Computed values

Task: estimate the GGA-PBE result for WNbC2 [Imm2].
Answer: calculated band gap 0.0 eV